Simulation summary

## amorphous In-Zn oxide (In:Zn = 1:1), O atom (bonded to 4 In; 2.64 Å from the defect) at an O vacancy holding two H (charge 0; as two H on metals; the missing O was bonded to 3 In and 1 Zn; nearest metals Zn at 1.9 Å, In at 2.1 Å, In at 2.2 Å, In at 2.7 Å and Zn at 3.2 Å)
DFT-r2SCAN results
remark: such values missed their lab check; a learned potential made the glass; the sign means little, as η is near 1
oxygen-17 quadrupolar coupling C_Q: -1.40 MHz
EFG asymmetry parameter η: 0.96

## Ba3Sn5 [Cmcm, no. 63], at the r2SCAN equilibrium geometry, lattice constants ordered b < a < c
DFT-r2SCAN results
ballistic conductance per unit area across the (111) plane: 0.185 ×10¹⁵ S/m²

## Mg-Zr co-doped wurtzite Al0.75Sc0.25N with 4.17% Mg and 4.17% Zr on the cation sites, relaxed lattice parameters and positions (zero stress), one Al32Sc12Zr2Mg2N48 SQS, no configurational averaging
DFT (LDA) results
c-axis longitudinal acoustic velocity with piezoelectric stiffening: 8.61 km s⁻¹

## the reaction CCHCHCHCCCH2CO* → CH2CCCHCHCHC* + CO* on Rh(211)
optB88-vdW//rev-vdW-DF2 results
remark: not checked against measurements
reaction energy with each species adsorbed separately: -0.95 eV

## Cl-covered Si(100)-p(2×1) with all dimers doubly occupied (one Cl per dimer Si), reacted MeCHO (inserted into a surface Si-Si bond), adsorbed at a surface density of 0.85 × 10¹⁴ per cm²
r²SCAN on r²SCAN+rVV10 geometries results
remark: other products may be lower
adsorbate-induced VL shift vs. the surface before adsorption: -0.32 eV

## O-precovered Ru(0001) (0.25 ML, hcp sites, 2×2), surface Ru atom (bonded to H and 9 Ru, and to C of the adsorbate; 1.2 Å below the adsorbate-free surface's top heavy atom) beside intact adsorbed Pt(MeCp)Me3, adsorbed at a surface density of 0.99 × 10¹⁴ per cm²
RPBE ΔSCF on r²SCAN+rVV10 geometries results
remark: its lab check passed, but had no case like this; partly dissociated, with a bond stretched by over 18%
binding energy of the Ru 3d5/2 photoemission line (zero at the Fermi level, calibrated using one measured line): 279.67 eV
binding energy offset of the ruthenium 3d5/2 photoemission peak from the substrate's own peak: -0.32 eV

## nitrided SiO2 on the polar faces of 4H-SiC, Si atom (bonded to 3 C at 1.81 to 1.82 Å; 0.0 Å from the defect's centre; 1.1 Å into the 4H-SiC from the interface at the Si face (0001) of 4H-SiC) at a Si dangling bond (backed by three C) (charge +1; 1.1 Å into the 4H-SiC from the interface at the Si face (0001) of 4H-SiC) in a stack
DFT-HSE06 results
remark: one small model of the interface
q_IAO(Si) in the ground state: 1.19 e

## gaseous EtOH, name: ethanol
PBE0-D3(BJ)//ωB97X-D3(BJ) results
first vertical ionization energy: 10.46 eV
IP_ad: 10.06 eV

## monoclinic (P21/c) HfO2 with Al on 18.8% of the cation sites and compensating vacancies on 4.69% of the O sites, stress-free, one quasi-random Hf26Al6O61 cell
DFT-r2SCAN results
remark: not checked against measurements
shortest axis of the pseudocubic unit cell: 5.080 Å
middle pseudocubic lattice parameter: 5.081 Å
max(apc, bpc, cpc): 5.266 Å

## exchange reaction BCl3(g) + SiH2Cl2(g) → BHCl2(g) + SiHCl3(g)
PBE0-D3(BJ)//ωB97X-D3(BJ) results
remark: not checked against measurements
activation enthalpy at 298 K relative to the separated reactants on the singlet surface: 77.7 kJ mol⁻¹

## amorphous SiO2 with 4.1 OH per nm², reaction O-H* + SiHCl3 → O-SiHCl2* + HCl, 1.45 nm² cell, gas at 10 Pa
transition-state theory on r²SCAN+rVV10 results
remark: this method missed its lab check on sticking probabilities; one patch of a glass that a learned potential made; the adsorbed and transition states count from slightly different forms of the surface; the reference surface relaxed to a lower form; the slab has a lower form
log10 of the site-normalised net rate (s⁻¹) at 150 °C, parallel reactions not considered: -3.7
log10 of the site-normalised net rate (s⁻¹) at 250 °C, parallel reactions not considered: -3.3
log10 of the site-normalised net rate (s⁻¹) at 350 °C, parallel reactions not considered: -3.0
log10 of the site-normalised net rate (s⁻¹) at 450 °C, parallel reactions not considered: -2.8

## β-Si3N4 [P6_3/m, no. 176], lead on the silicon site
DD-RSH-CAM results
remark: spin-orbit coupling matters here, and is left out; the carriers may be the host's own; a charge may not be stable
(−2/−4) defect level above the top of the valence band: 6.54 eV
(−2/−4) defect level below the bottom of the conduction band: 0.34 eV

## amorphous In-Ga-Zn oxide (In:Ga:Zn = 1:1:4), Ga atom (bonded to 4 O; 3.14 Å from the defect) at an O vacancy holding one H (charge -1; as H on metal; the missing O was bonded to 2 Ga and 1 Zn; nearest metals Ga at 1.8 Å, Zn at 1.9 Å, Ga at 2.7 Å, Ga at 3.1 Å and Ga at 3.4 Å)
DFT-r2SCAN results
remark: not checked against measurements; a learned potential made the glass; it may ionize in a larger cell; metals trap two of the electrons, and in HSE06 such forms are almost never as stable as charge +1; without the cell's charged background, about 0.2 eV higher per unit of positive charge; with the core hole its sign may differ
initial-state Ga 1s core-level binding energy shift relative to the Ga average in the defect-free film: -0.12 eV
initial-state ΔBE(Ga 1s) vs. the same atom without the defect: 0.07 eV

## two-atom system of uncharged Sb and Bi in free space, state: lowest found, energy reference: free atoms
scalar-relativistic r²SCAN results
remark: not checked against measurements
interaction energy at a separation of 0.9 Å: 592.7 eV
interaction energy at a separation of 1 Å: 376.5 eV
interaction energy at a separation of 1.1 Å: 241.1 eV

## Si-O bond breaking by acid hydrolysis (H3O⁺, aqueous) in the Si(OSiH3)F2-OSiH3 cluster model of SiO2, 3 additional explicit water molecules, 1 M etchant, associative mechanism
ωB97M-V/SMD//B3LYP-D4 results
remark: this method missed its lab check; probably too high, as the hydronium must stay beside the bond
Gibbs free energy barrier at 25 °C (largest rise from the reactants or any preceding minimum): 79.2 kJ mol⁻¹
decadic logarithm of the Eyring–Polanyi rate per bond in s⁻¹ at 25 °C with etchant at 1 mol dm⁻³: -1.1
per-bond log_10(k_TST/L mol⁻¹ s⁻¹) at 25 °C in the dilute limit: -1.1

## Cl_O in amorphous In-Ga-Zn-O (In:Ga:Zn = 1:1:2), O site, d(O–Zn) = 1.97, 2.07 Å and d(O–In) = 2.13, 2.29 Å in the pristine structure
DD-PBE0 results
remark: a learned potential made the glass; not checked against measurements; one site in one model
ΔE for filling V_O with ½Cl2 (q = 0 → +1, EF = E_CBM, negative if favorable): -1.40 eV
ΔE for filling V_O with ½Cl2 (q = +2 → +1, EF = E_CBM, negative if favorable): -3.12 eV

## wurtzite GaN [P63mc], P on N's site next to interstitial H, in its lowest form at each charge
DFT-r2SCAN results
remark: not checked against measurements
min eig(Pij), elastic dipole tensor, q = -1, EF − E_VBM = 0 (positive for expansion): 19.9 eV
elastic dipole tensor, middle principal component, q = -1, EF at VBM, positive if the defect expands the lattice: 20.2 eV
largest eigenvalue of the defect force-dipole tensor at charge -1, with the Fermi level at the valence band edge (positive when the defect expands the lattice): 26.9 eV

## pristine (100) facet of Cu, ordered monolayer of the phosphonic acid C8H19O3P (R-PO(OH)2 → RPO3H* + ½ H2, R = octyl), packing density 5.26 molecules/nm², 2 per supercell
BEEF-vdW on rev-vdW-DF2 geometries results
remark: not checked against measurements; a proton has passed between the heads, so the equation gives their average form
reaction energy per molecule relative to the uncoated surface and gas-phase molecules (negative = favorable): -1.65 eV

## fourth transition state in the aqueous cleavage of the Si-O bond of SiF3-OH by water, 3 further explicit waters, in pure water, associative path; at this point: Si-O breaks
ωB97M-V/SMD//B3LYP-D4 results
Si–O(leaving group) Wiberg bond index: 0.13
IAO atomic charge at the Si centre: 2.09 e
partial charge on the leaving oxygen from intrinsic atomic orbital analysis: -0.73 e

## gaseous Cu(OH)2⁻, singlet, anion of: dihydroxocopper
ωB97X-D3(BJ) results
Hirshfeld atomic charge of Cu: 0.08 e
partial charge per OH ligand by Hirshfeld partitioning: -0.54 e

## h-BN-like ZnO with 33.3% Be substitution on the cation sublattice, layers constrained to be planar, relaxed lattice parameters and positions (zero stress), one Zn32Be16O48 SQS, no configurational averaging
DFT-PBEsol results
remark: not checked against measurements
unit-cell edge length a: 3.150 Å
c-axis lattice parameter: 4.714 Å

## diamond-cubic Ge [Fd-3m, no. 227], manganese substitutional, most favourable atomic arrangement for each defect charge
DFT-r2SCAN results
(−1/−2) defect level above the top of the valence band: 0.33 eV
d(ET − EV)/dp, -1/-2 level: 20 meV/GPa
pressure coefficient of EC − ε(-1/-2): 27 meV/GPa
experiment: Ge (Fd-3m): defect level above the valence band 0.16 eV (for Mn, double acceptor, first level (0/-))

## amorphous InGaZnO4 with 6.9×10¹⁴ OH/cm², MoO2Cl2 adsorbed on a full inhibitor layer of aniline (bound by aniline + OH* → C6H6N* + H2O; 4.3 per nm²), less one molecule per cell,, 1.16 nm² supercell
r²SCAN+rVV10 results
remark: one patch of a glass that a learned potential made; the slab has a lower form
nearest-neighbour distance from the molecule's Cl to surface H: 2.22 Å
nearest-neighbour distance from the molecule's O to surface H: 1.63 Å
nearest-neighbour distance from the molecule's Mo to surface O: 2.08 Å
precursor Mo height above the top non-hydrogen atom of the undisturbed layer: -2.1 Å
Q_Bader(adsorbate): -0.24 e

## amorphous HfO2 with 6.7×10¹⁴ OH/cm², reaction O-[C3H9Si]* + HfCp(NMe2)3 → O-Hf(C5H5)(NMe2)2* + [C3H9Si]NMe2 (HfCp(NMe2)3 = (cyclopentadienyl)tris(dimethylamido)hafnium) at a full inhibitor layer of (dimethylamino)trimethylsilane (bound by SiMe3(NMe2) + H* → SiC3H9* + C2H7N; 2.5 per nm²), less one molecule per cell,, 1.19 nm² supercell
rev-vdW-DF2//r²SCAN+rVV10 results
remark: not checked against measurements; from a constrained structure, not a true saddle; one patch of a glass that a learned potential made; the true top may be higher
apparent barrier (transition state vs. separated reactants): 1.15 eV
surface reaction barrier starting from the adsorbed state: 2.11 eV